crystal  space group  system  theory  remark  result  expt.
YSc₂Rh₃  P4/mmm, No. 123  neutral Sc on the Y site (ScY), 24 atoms per supercell  GGA-PBEsol  -  density of states N(E) averaged over approximately EF ± 0.4 eV 0.449 states/eV per atom  -
RhPdNiAl  F4̄3m, No. 216  -  GGA-PBEsol  -  net magnetic moment μ 0.19 μB per atom  -
CeIrGe3  I4mm  -  HSE  -  calculated VBM–CBM gap 0.00 eV  band gap = 0 eV (BaNiSn3 type, a metal, no gap)
calcium metavanadate  C2/m, No. 12  Ga substituting for vanadium (Ga_V), 1 out of 6  GGA-PBEsol  -  cell parameter a 10.40 Å; cell length b 3.639 Å; c lattice constant 7.308 Å; average distance from the dopant site to its 5 nearest neighbors 1.892 Å; ΔV_atom/V_atom 0.295 %  -
Mn₄AlSnC₂(112̄0) slab  P6̄m2, No. 187  4.4 Å thick film  HSE  not the ground state  net magnetic moment μ 1.50 μB per atom  -
NaBi2NbO6  P21/c  (010) surface, 12.1 Å film  GAM  -  valence band maximum below the vacuum level 5.65 eV  -
V₂NbGa₂  P4/mbm, No. 127  -  r²SCAN  -  cell parameter a 6.782 Å; c lattice constant 3.237 Å; crystallographic density Dx 7.457 g/cm³; ⟨dNN⟩ 2.505 Å; mean bond length at the Nb site for 14-fold coordination 2.930 Å  -
LaYIrGa(010) slab  Amm2, No. 38  4.2 Å thick film  r²SCAN  -  surface energy 0.86 J m⁻²  -
BaSb3  C2/m  Ge substituting for Sb (3-fold site), 1 in 24  SOGGA  -  substitution energy E_sub 0.29 eV  -
Sc₂TiO₅(001) slab  Cmcm, No. 63  15.0 Å thick film  HSE03  -  electron affinity χ 3.58 eV  -
HfCoSi₂(001) slab  Cmcm, No. 63  3.9 Å thick film  r²SCAN  -  ⟨dNN⟩ 2.424 Å; extent of the slab's atomic coordinates along the surface normal 2.287 Å; shortest interatomic distance 2.282 Å  -
Nb₂PtSi₂  P4/mbm, No. 127  Co substituting for Pt (CoPt), 1 out of 6  HSE  -  substitution energy E_sub 1.38 eV  -